[r2SCAN+U] KZnCrF6 (space group No. 163): formation energy = -2.9 eV/atom
[r2SCAN+rVV10] KCdGeP2 (space group No. 2): effective mass of electrons = 0.67 m₀
[r2SCAN+rVV10] Mo2TeSeS2 (space group P3m1): average volume per atom = 20 Å^3/atom
[HSE] Cr2Se9 (space group No. 15): calculated minimum direct band gap = 1.17 eV
[r²SCAN] Ag4AuZn (space group Amm2): N(E_F) with SOC = 0.28 per eV per atom
[r²SCAN] K2Ru3O8 (space group C2/m): convex hull distance ΔE_hull = 52 meV/atom, cohesive energy per atom = 4.66 eV/atom, theoretical density = 4.40 g/cm^3
[r²SCAN] La2Pd6Sb (space group No. 12) (remark: metallic, and in good metals electrons carry most of the heat): Pugh's ratio B/G = 4.10, longitudinal sound velocity v_L = 4.01 km/s, shear wave velocity = 1.72 km/s, average sound velocity = 1.94 km/s, Debye temperature θ_D = 213 K, glass limit of κ_lat = 0.56 W/mK
[r²SCAN] NaGd2CuS4 (space group No. 63): convex hull distance ΔE_hull = 9 meV/atom, cohesive energy per atom = 4.94 eV/atom, theoretical density = 4.95 g/cm^3